Calculated properties

H as an interstitial at the interface of NiSi0.5Ge0.5(10-1) on Si0.5Ge0.5(111), 1.88×10¹⁴ per cm² | r2SCAN (remark: the Fermi level reaches a band edge; an idealized interface; this method failed its lab check) | electron barrier change due to interface doping, Φ_Bn(doped) − Φ_Bn(clean) 0.21 eV